Calculated properties

## monoclinic ordered MgSi0.5Ge0.5O3 (space group C2/m, no. 12)
r²SCAN results
mean electron mass: 0.38 m_e

## Sn4HfS4Se6 (space group P3m1)
PET-OMat-S+D3(BJ) (machine-learned potential) results
shear modulus (Hill average): 19.25 GPa
Young's modulus (Hill average): 48.27 GPa
elastic constant C11: 110.5 GPa
elastic constant C12: 28.36 GPa
elastic constant C13: 15.06 GPa
elastic constant C33: 26.97 GPa

## cubic NiIrBa2O6 (space group Fm-3m, no. 225)
CHGNet 0.3.0 (machine-learned potential) results
longitudinal speed of sound in a polycrystal: 5.038 km/s
transverse speed of sound in a polycrystal: 2.520 km/s
elastic Debye temperature: 352.5 K

## orthorhombic HfSrBaS4 (space group Cmmm, no. 65)
AK13 results
remark: doubtful
hole mass (harmonic mean over directions): 1.241 m_e

## tetragonal Ir2FeNb (space group P4/mmm, no. 123)
r²SCAN results
remark: doubtful
shear modulus (Hill average): 118.2 GPa
Young's modulus (Hill average): 308.1 GPa
elastic constant C11: 342.7 GPa
elastic constant C12: 187.2 GPa
elastic constant C13: 223.0 GPa
elastic constant C33: 415.0 GPa

## orthorhombic ZnPtCoO4 (space group Imma, no. 74)
PET-OMat-S (machine-learned potential) results
lowest optical phonon at the zone centre (negative if imaginary): 122.8 cm⁻¹

## Ti2N2BrI (space group Pmm2), on the lattice of Hf2N2BrI
B1WC results
calculated band gap: 0.81 eV

## Ca6Sc2O (space group Fm-3m)
SevenNet-l3i5 (machine-learned potential) results
energy of formation: -0.47 eV/atom

## orthorhombic PtFeO4 (space group Imm2, no. 44)
GAM results
volume: 11.0 Å³/atom

## monoclinic Sn4H8N2S2 (space group C2/c, no. 15), (001) plane strained biaxially by +2%, remaining dimensions unchanged
r²SCAN results
calculated smallest direct gap: 2.175 eV

## tetragonal VCo2Si2 (space group I4/mmm, no. 139), with the lattice vectors of Co2ZrSi2
r²SCAN results
bulk modulus: 132 GPa

## cubic Hf7Te (space group Fm-3m, no. 225)
MACE-MPA-0 (machine-learned potential) results
shear modulus (Hill average): 33.01 GPa
Young's modulus (Hill average): 89.65 GPa
elastic constant C11: 123.4 GPa
elastic constant C12: 95.89 GPa
elastic constant C44: 58.54 GPa
Poisson's ratio (Hill average): 0.358

## tetragonal Ir2MoCd (space group P4/mmm, no. 123)
PET-MAD-S 1.6 (machine-learned potential) results
remark: without LO-TO splitting
top optical phonon: 200 cm-1

## trigonal HgCdBeS3 (space group P3m1, no. 156)
LDA results
mean electron mass: 0.13 m_e

## triclinic C14H4S12 (space group P-1, no. 2), -1% (001) biaxial strain
mTASK results
remark: doubtful
hole mass (harmonic mean over directions): 2.387 m_e

## rhombohedral CuAg3Br8 (space group R-3m, no. 166)
GGA-PBEsol results
density of states within about 0.4 eV of the Fermi level: 0.855 states/eV per atom

## rhombohedral AsGaCl6 (space group R-3, no. 148)
LMBJ results
mean electron mass: 0.84 m_e

## monoclinic Sn4Cu2Au (space group C2/m, no. 12)
PET-OMAD-S (machine-learned potential) results
bulk modulus: 76 GPa

## Ta3Mn8Zn (space group P3m1)
GGA-PBEsol results
density of states within about 0.4 eV of the Fermi level: 1.147 states/eV per atom
spin polarisation near the Fermi level: 1.19 %
largest spin moment on one atom: 0.540 μB

## hexagonal AlAgY (space group P6_3/mmc, no. 194)
PET-OMat-S (machine-learned potential) results
elastic constant C44: 32.59 GPa
Poisson's ratio (Hill average): 0.287
longitudinal speed of sound in a polycrystal: 4.572 km/s
transverse speed of sound in a polycrystal: 2.499 km/s
elastic Debye temperature: 296.9 K

## orthorhombic NiCu3Ti2 (space group Cmmm, no. 65), with the lattice vectors of Ti2Cu3Al
optB88-vdW results
net moment: 0.27 μB/atom

## monoclinic Pt2TiSnSe8 (space group P2/m, no. 10)
rVV10 results
bulk modulus: 40 GPa

## monoclinic Mo3WTa (space group Cm, no. 8), -1.2% (001) biaxial strain
GGA-PBEsol results
volume: 15.6 Å³/atom

## tetragonal Tl2La4O (space group I4/mmm, no. 139)
r²SCAN results
elastic constant C33: 80.89 GPa
elastic constant C44: 19.89 GPa
Poisson's ratio (Hill average): 0.298
longitudinal speed of sound in a polycrystal: 3.510 km/s
transverse speed of sound in a polycrystal: 1.882 km/s
elastic Debye temperature: 201.2 K